Simulation summary

β-Ga2O3 (space group C2/m), (100) surface, 5.9 Å film; PBE (remark: doubtful: it includes the strain energy of another functional's geometry); surface energy: 0.35 J/m²
trigonal Mg$_{2}$Li (space group P-3m1, No. 164), Pb$_\text{Mg}$ center (next to 12 Mg), 1/16 substitution; PBEsol (remark: doubtful); substitution energy: -0.38 eV
antifluorite dipotassium hexachloroplatinate (space group Fm-3m, No. 225), (110) surface, slab thickness = 13.7 Å; PBEsol; ionization energy: 6.91 eV
monoclinic Si$_{2}$GeO$_{6}$ (space group C2, No. 5), F$_\text{i}^{0}$ center, 36-site supercell, all Δμ = 0 relative to the elemental phases; r2SCAN (remark: doubtful: it includes the strain energy of another functional's geometry); formation energy: 0.35 eV
Sn2Si3Ge5 (space group C2); r2SCAN+rVV10 (remark: doubtful: it includes the strain energy of another functional's geometry); formation energy: 0.04 eV per atom
rutile rhodium(IV) oxide, N$_\text{O}$ center, 1/16 substitution; PBE; density of states within about 0.4 eV of the Fermi level: 0.555 states/eV per atom
Tl4TiSnF12 (space group P-3m1), Pb substituting for Tl (site 2 of 2), 1 in 8; optB88-vdW; net spin moment of the cell: 0.999 μB; largest spin moment on one atom: 0.326 μB
rhombohedral SnGe (space group R-3m, No. 166); PBEsol; lattice constant a: 4.327 Å; lattice constant c: 21.16 Å
Nb4S3Se4Te (space group Cm); rev-vdW-DF2; density of states within about 0.4 eV of the Fermi level: 0.743 states/eV per atom
tetragonal Li$_{3}$Cl$_{2}$I (space group I4/mmm, No. 139); PBEsol; calculated smallest direct gap: 4.787 eV
CdI2-type hafnium(IV) selenide; r2SCAN+D3(BJ); volume: 25.1 Å³ per atom
trigonal MoWTe$_{4}$ (space group P-3m1, No. 164), Sb$_\text{Te}$ center (site 3 of 4), 1/24 substitution; PBE; calculated widest gap near the Fermi level: 0.482 eV; calculated gap between filled and empty levels: 0.000 eV